First-principles data

Fm-3m ZrN(100) on Fm-3m Li3Sb(100) | r2SCAN+rVV10 with HSE06 band edges (remark: this method failed a lab check: a barrier's change between two metals on one substrate) | electron barrier 0.15 eV | hole barrier 0.88 eV
LaAl0.25Y0.75O3/PbHfO3 on LaInO3(001) | a dielectric-dependent hybrid+SOC | hole barrier from the first layer into the second -0.316 eV | theoretical first layer's gap 6.583 eV | theoretical second layer's gap 3.333 eV
interface between Zr (0001) and Sr-terminated SrHfO₃ (101) (orthorhombic perovskite type) | r2SCAN+rVV10 | spacing 2.57 Å
monoclinic Al₂O₃ (100)/tetragonal RuO₂ (101) interface | r2SCAN+rVV10 (remark: this method missed its lab check) | static permittivity of the film's bulk crystal along the normal 8.03 | electronic permittivity of the film's bulk crystal along the normal 3.01
P63mc CdSe(11-20) on P2/c YTaO4(010) | r2SCAN+rVV10 with HSE06 band edges | valence offset (film less substrate) 2.71 eV | conduction offset (film less substrate) -1.46 eV
P-3m1 Sb2Te(0001) on Cmc21 Ag2GeS3(010) | r2SCAN+rVV10 with HSE06 band edges (remark: this method failed a lab check: a barrier's change between two metals on one substrate) | electron barrier 0.83 eV | hole barrier 0.80 eV
In0.3125Al0.6875As0.375P0.625/GaAs on GaAs(001) | HSE06+SOC | electron barrier from the first layer into the second -0.089 eV | hole barrier from the first layer into the second -0.633 eV | theoretical first layer's gap 2.026 eV | theoretical second layer's gap 1.304 eV
6H-SiC (0001̄)/Zr₅Ge₃ interface | r2SCAN with HSE06 band edges (remark: this method failed its lab check) | electron barrier 0.93 eV | hole barrier 1.98 eV
crystalline Y/a-Al₂O₃ gate stack | r2SCAN (remark: a learned potential made the glass) | work function of the parted electrode 3.194 eV | unrelaxed work of separation 4.246 J/m²
cubic Ir (111)/orthorhombic MgB₇ (011) interface | r2SCAN+rVV10 (remark: this method failed a lab check: work of separation) | work of separation 4.19 J/m²
a-Zr₀.₆Si₀.₄O₂ on ML WS₂ | r2SCAN with hybrid band edges (remark: a learned potential made the glass; this method failed its lab check) | electron barrier 1.64 eV | hole barrier 2.997 eV
GaN (101̄0)/MoIr₃ interface | r2SCAN with HSE06 band edges (remark: this method failed its lab check) | electron barrier 1.35 eV | hole barrier 1.80 eV
cubic InP (110)/cubic KTaO₃ (110) heterojunction | r2SCAN+rVV10 with HSE06 band edges | valence offset (film less substrate) 3.37 eV | conduction offset (film less substrate) 1.32 eV
ML GaTe on a Zr (0001) electrode | r2SCAN+rVV10 with HSE06 band edges (remark: the sheet didn't stay whole; this method failed a lab check: a barrier's change between two contacts, against spectra) | electron barrier 1.021 eV | hole barrier 1.102 eV
SiO₂ layer on 4H-SiC(0001) with Si replaced by Sb at the interface, at a coverage of 1.74 × 10¹⁴ atoms cm⁻² | r2SCAN (remark: an idealized interface; this method failed its lab check) | segregation energy (from the interior of 4H-SiC) -1.06 eV
Sr₀.₅Pb₀.₅SnO₃/Sr₀.₅Ca₀.₅ZrO₃ interface grown on Sr₀.₅Ca₀.₅ZrO₃(001) | a dielectric-dependent hybrid+SOC (remark: this method failed a lab check: barrier for electrons) | electron barrier from the first layer into the second 1.750 eV